Rh-Pt compound RhPt (#141)
functional: DFT (r2SCAN)
atomic volume: 14.5 Å³/atom

Ni-Au-Sn compound NiAuSn₄ (#123)
functional: DFT (r2SCAN)
atomic volume: 22.8 Å³/atom